r2SCAN predicts that SrRu$_{4}$B$_{4}$ (P4$_{2}$/n, tetragonal) has an unscreened plasma frequency of 2.25 eV, a square root of the mean-square Fermi velocity of 1.78 ×10⁵ m/s, a ρ$_{0}$ × λ of 19.3 ×10⁻¹⁶ Ω m², a lowest plasma frequency ω$_{p}$ of 2.07 eV, an ω$_{p}$,max of 2.56 eV and a product of bulk resistivity and mean free path (ρ$_{0λ}$) along the optimal axis of 16.1 ×10⁻¹⁶ Ω m².
r2SCAN predicts that LiLa$_{3}$GeS$_{7}$ (P6$_{3}$, hexagonal) has a K/μ of 1.90, a longitudinal sound velocity v$_{L}$ of 4.98 km s⁻¹, a S-wave velocity V$_{S}$ of 2.77 km s⁻¹, a Debye velocity of 3.09 km s⁻¹, a characteristic Debye temperature Θ of 324 K and a minimum lattice contribution to the thermal conductivity of 0.73 W m⁻¹ K⁻¹.
r2SCAN gives LaRuGa$_{5}$ (P4/mmm, tetragonal) a V/N of 19.5 Å^3/atom.
r2SCAN predicts that pyrochlore Bi$_{2}$Ir$_{2}$O$_{7}$ has an imaginary part of the dielectric constant due to interband transitions at 3 eV of 2.3 and an imaginary part of the dielectric constant due to interband transitions at 5 eV of 8.8.
r2SCAN predicts that C36 TaZn$_{2}$ has a 5d orbital population per Ta atom (occupied states) of 4.6, a mean energy of the filled tantalum 5d states measured from the Fermi level of -1.54 eV, a 3d orbital population per Zn atom (occupied states) of 9.9 and a mean energy of the filled zinc 3d states measured from the Fermi level of -7.44 eV.
r2SCAN+U predicts that CuMn3Fe8O16 (R3m) has a magnetization M of 0.86 μB per atom.
r2SCAN predicts that Sr2Au3Sn6 (P-62m) has a reflectance at 450 nm of 58 %, a reflectance at 550 nm of 58 %, a reflectance at 633 nm of 63 % and a reflectance at 650 nm of 62 %.
r2SCAN gives Ta$_{12}$O$_{29}$(AsO$_{4}$) (C2, monoclinic) a modulus of hydrostatic compression of 194 GPa.
r2SCAN predicts that YRhGa$_{4}$Al (P4/mmm, tetragonal) has a first-neighbor distance r(Rh–Ga) of 2.53 Å, a first-neighbor distance r(Ga–Al) of 2.98 Å and a first-neighbor distance r(Y–Ga) of 2.98 Å.
r2SCAN gives KPuMo2O8 (P-3m1) a magnetization M of 0.42 μB per atom.
r2SCAN gives Y$_{2}$Rh$_{5}$Sb$_{2}$ (P4/mmm, tetragonal) a 5p orbital population per Sb atom (occupied states) of 3.3 and a mean energy of the filled antimony 5p states measured from the Fermi level of -4.37 eV.
r2SCAN predicts that BaAlNbO$_{5}$ (C2/c, monoclinic) has a DOS effective mass m$_{d}$* of the conduction band of 5.9 mₑ, an effective density of states at the conduction band edge at room temperature of 3.6e+20 cm^-3, a splitting between the lowest and second-lowest conduction bands of 0.02 eV, a valence-band hole effective mass of 2.4 mₑ, a m*$_{DOS}$,h of 4.4 mₑ and an effective valence band density of states (300 K) of 2.4e+20 cm^-3.
r2SCAN predicts that Ti$_{3}$S (I-4, tetragonal) has an ε′(633 nm) of -0.40 and a dielectric loss factor ε″ at 633 nm wavelength of 25.
r2SCAN+rVV10 predicts that KNa$_{2}$SbBr$_{6}$ (R3, rhombohedral) has an E$_{form}$ of -1.36 eV/atom.
r2SCAN gives HoHSe (P-6m2, hexagonal) a m$_{n}$* parallel to the (001) plane of 0.21 mₑ and an electron effective mass m$_{e}$* along the c direction of 0.56 mₑ.
r2SCAN+U+rVV10 shifted to the HSE06 gap gives CaFe$_{2}$I$_{8}$ (C2/m, monoclinic) an index of refraction for b-polarized light (589 nm) of 2.39, a refractive index at 589 nm at 30° to the c axis of 2.57 and a refractive index n at 33° from [100] (λ = 589 nm) of 2.91.